First-principles data

Within r2SCAN on HSE06 geometries, a H interstitial in rutile TiO2 (charge 0, spin 1/2, about C1 symmetry, nucleus: Ti with 6 O at 1.88 to 2.02 Å, 2.83 Å from the atom with the most spin) (remark: hardly checked against measurements for such a metal; much of the isotropic part may be the PAW potential's error; the orbital term is left out, and may be large; in a test radical the isotropic part was over 25% off the all-electron value) is found to have an A_iso(⁴⁷Ti) of 2.20 MHz.